First-principles data

Fe3Ta2S8 (Pbam); r²SCAN; calculated whole band gap of the insulating spin 0.99 eV
Mn3Rh3Se8 (R-3m); r²SCAN; calculated whole band gap of the insulating spin 0.69 eV
Ti2CrCoPt2Al2 (P-4m2); r²SCAN; calculated whole band gap of the insulating spin 0.45 eV
Yb3TaO6 (C2/m); r²SCAN; calculated whole band gap of the insulating spin 1.25 eV
RbNp2Cl8 (P-1); r2SCAN+U; calculated whole band gap of the insulating spin 3.76 eV
UPu2Cl8 (C2/m); r2SCAN+rVV10; calculated whole band gap of the insulating spin 1.50 eV
NaCu3VS4 (P-43m); r²SCAN; calculated whole band gap of the insulating spin 1.54 eV
Ba3GaPu2O9 (P-3m1); r²SCAN; calculated whole band gap of the insulating spin 3.42 eV